DFT results

vdW-DF-cx run on ZnCaTe2 (R-3m) finished: directional harmonic mean hole mass ⟨1/mh*⟩⁻¹ = 0.365 m_0, arithmetic mean of the Voigt and Reuss shear moduli = 21.17 GPa, Hill-averaged Young's modulus = 55.82 GPa, elastic stiffness c11 = 78.99 GPa, elastic stiffness c12 = 41.38 GPa
PET-MAD-S 1.6 (machine-learned potential) run on Al3AsSb2 (I-4m2) finished: formation energy = -0.35 eV atom⁻¹
PBE run on Al5NP4 (Imm2) finished: bulk modulus B0 = 92 GPa
PBEsol run on VWO4 (P2/c) finished: average volume per atom = 10.6 Å3/atom
HSE06@PBE run on ZrSiGe2O8 (P-1) finished: calculated minimum vertical band gap = 3.843 eV
LDA run on AlGa2PAs2 (Imm2) finished: directional harmonic mean hole mass ⟨1/mh*⟩⁻¹ = 0.135 m_0
PBE run on CSi3 (P3m1), -2.4% uniaxial strain along [0001] finished: average volume per atom = 14.9 Å3/atom
PBEsol run on Cs2SbCl6 (I41/amd), -4.5% biaxial strain in the (100) plane finished: calculated electronic band gap = 0.00 eV
r2SCAN run on BeCd4Se2Te3 (Cm), +1% uniaxial strain along [001] finished: unit-cell edge length a = 22.68 angstrom, b-axis lattice constant = 4.352 angstrom, c-axis lattice parameter = 6.295 angstrom, D_calc = 5.556 g/cm^3, average nearest-neighbor distance = 2.575 angstrom, shortest Cd–neighbor distance in the first coordination shell = 2.665 angstrom
LDA run on PdNi3Ge2Si2 (Pm), +0.8% biaxial strain in the (100) plane finished: average volume per atom = 13.1 Å3/atom
PBE run on PdPt3Si4 (Pmc21) finished: D(E) averaged from about 0.4 eV below to about 0.4 eV above EF = 0.251 states/eV per atom
PBEsol run on ScInN2 (R-3m) finished: bulk modulus B0 = 196 GPa
LDA run on rutile MoO2 (P42/mnm) finished: D(E) averaged from about 0.2 eV below to about 0.2 eV above EF = 0.326 states/eV per atom
PBE+D3 run on MgCu2 (Fd-3m) finished: D(E) averaged from about 0.2 eV below to about 0.2 eV above EF = 0.409 states/eV per atom
TPSS run on TiNbCN (P3m1) finished: D(E) averaged from about 0.2 eV below to about 0.2 eV above EF = 0.739 states/eV per atom, mean Fermi velocity ⟨vF⟩ = 2.479 10⁵ m/s
r2SCAN run on Y4As2Se3 (P-6m2), on the lattice of Y4As2S3 finished: average nearest-neighbor distance = 2.758 angstrom, average distance from the Se site to its 4 nearest neighbors = 2.690 angstrom